compound; case; theory; remark; difference in mean electrostatic potential at the atomic sites (upper layer minus lower) [mV]
parallel-stacked bilayer WSi₂N₄ (AbBcBbA BcCaCcB); out-of-plane pressure of 2 GPa, stacking labeled bottom to top, anions in uppercase; HSE06 on r2SCAN+rVV10 geometries; not checked against measurements; 183.5
2-QL In₂S₃ film (α-In₂Se₃ prototype) with AcBbA–BcCaB stacking and a tetrahedral–tetrahedral interface; +4% equibiaxial strain, bottom-up stacking notation, uppercase anions; HSE06 on r2SCAN+rVV10 geometries; not checked against measurements; 71.8
an antiparallel bilayer of MgCl2 in AbC AcB stacking; sites lettered from the bottom, anions in capitals; HSE06 on r2SCAN+rVV10 geometries; not checked against measurements; -9.6